Simulation summary

[LDA] RuNb3 [Cmcm, #63], (001)-oriented surface, thickness t = 9.0 Å (remark: doubtful: it includes the strain energy of another functional's geometry): surface energy γ = 2.9 J m⁻²
[r2SCAN] CoRhScSi2 [I-4m2, #119], (100)-oriented surface, thickness t = 5.8 Å: surface energy γ = 2.3 J m⁻²
[SevenNet-l3i5 (machine-learned potential)] NaMgCuF6 [P312], (11-20) surface, 7.7 Å film: surface energy γ = 0.5 J m⁻²
[LDA] magnesium tetraboride [Pnma, #62], (001)-oriented surface, thickness t = 14.8 Å (remark: doubtful: it includes the strain energy of another functional's geometry): surface energy γ = 2.5 J m⁻²
[PBEsol] BaCu2P4 [Fddd], (010) surface, 10.0 Å film: surface energy γ = 0.8 J m⁻²
[r2SCAN] melilite-type Y2Be2SiO7, (100)-oriented surface, thickness t = 3.6 Å: surface energy γ = 1.4 J m⁻²
[vdW-DF-C09] AlBaLiF6 [P312, #149], (11-20)-oriented surface, thickness t = 7.7 Å (remark: doubtful: it includes the strain energy of another functional's geometry): surface energy γ = 0.8 J m⁻²
[HSE06] CuAg9 [P4/m, #83], (110)-oriented surface, thickness t = 4.5 Å (remark: doubtful: it includes the strain energy of another functional's geometry): surface energy γ = 1.0 J m⁻²
[PBEsol] PtMoVTi [F-43m, #216], (110)-oriented surface, thickness t = 8.7 Å: surface energy γ = 2.5 J m⁻²
[HSE12s] GaScMg [P6_3/mmc, #194], (10-10)-oriented surface, thickness t = 4.1 Å (remark: doubtful: it includes the strain energy of another functional's geometry): surface energy γ = 1.5 J m⁻²
[PET-OMat-S (machine-learned potential)] NiRhY3 [P2_1/m, #11], (010)-oriented surface, thickness t = 5.9 Å: surface energy γ = 1.0 J m⁻²
[r2SCAN] Al3Sc5 [I4/mmm, #139], (100)-oriented surface, thickness t = 6.5 Å: surface energy γ = 1.3 J m⁻²
[PBEsol] Cu6PdPt5 [P2/m, #10], (001)-oriented surface, thickness t = 6.5 Å: surface energy γ = 1.7 J m⁻²
[HSE06] iron thioindate [I-42m, #121], (101)-oriented surface, thickness t = 14.8 Å (remark: doubtful: it includes the strain energy of another functional's geometry): surface energy γ = 0.6 J m⁻²
[HSE06] Ga2Mg4N [I4_1/amd, #141], (110)-oriented surface, thickness t = 4.5 Å (remark: doubtful: it includes the strain energy of another functional's geometry): surface energy γ = 1.1 J m⁻²
[PET-OMat-S (machine-learned potential)] Sr2AsCl [R-3m, #166], (11-20)-oriented surface, thickness t = 8.9 Å: surface energy γ = 0.6 J m⁻²
[SG4] TiHf4C5 [I4/m, #87], (100)-oriented surface, thickness t = 10.8 Å (remark: doubtful: it includes the strain energy of another functional's geometry): surface energy γ = 2.8 J m⁻²
[MEAM (force field)] Ni4Co [C2/m, #12], (100)-oriented surface, thickness t = 3.5 Å: surface energy γ = 2.0 J m⁻²
[SG4] Sn3CuAu2 [Cmcm, #63], (110)-oriented surface, thickness t = 8.3 Å (remark: doubtful: it includes the strain energy of another functional's geometry): surface energy γ = 0.9 J m⁻²
[HSE06] NiBa2F6 [P-3m1, #164], (10-10)-oriented surface, thickness t = 9.9 Å: surface energy γ = 0.6 J m⁻²
[PBEsol] RhNdSi3 [I4mm, #107], (100)-oriented surface, thickness t = 4.2 Å: surface energy γ = 1.5 J m⁻²
[MS1] Ruddlesden-Popper Ba2SnO4 [I4/mmm], (100) surface, 8.3 Å film (remark: doubtful: it includes the strain energy of another functional's geometry): surface energy γ = 0.8 J m⁻²
[PBEsol] AgPd2Sc2 [P4/mbm, #127], (100)-oriented surface, thickness t = 3.7 Å: surface energy γ = 1.6 J m⁻²
[PET-MAD-S 1.6 (machine-learned potential)] Ga2Al3PAs4 [R3m], (11-20) surface, 4.0 Å film: surface energy γ = 0.6 J m⁻²
[r2SCAN] AlNb4C2As [P-6m2, #187], (11-20)-oriented surface, thickness t = 8.0 Å: surface energy γ = 2.4 J m⁻²
[r2SCAN] SnIn2Br2I2 [C2/m, #12], (010)-oriented surface, thickness t = 10.8 Å: surface energy γ = 0.2 J m⁻²
[r2SCAN] Ag2PtBa4 [C2/m, #12], (110)-oriented surface, thickness t = 9.0 Å: surface energy γ = 0.5 J m⁻²
[PBEsol] ThSrCl6 [R-3, #148], (10-10)-oriented surface, thickness t = 7.8 Å: surface energy γ = 0.1 J m⁻²
[r²SCAN+SOC] ScZrN2 [P4/mmm], (110) surface, 11.3 Å film: surface energy γ = 1.6 J m⁻²
[SevenNet-0 (machine-learned potential)] Ir3Ru [R-3m, #166], (11-20)-oriented surface, thickness t = 12.1 Å: surface energy γ = 2.9 J m⁻²
[PBEsol] Co5Ag3 [Imm2], (100) surface, 5.3 Å film: surface energy γ = 1.7 J m⁻²
[HISS] ZnNi2Y3 [P4/mmm, #123], (101)-oriented surface, thickness t = 12.9 Å (remark: doubtful: it includes the strain energy of another functional's geometry): surface energy γ = 1.5 J m⁻²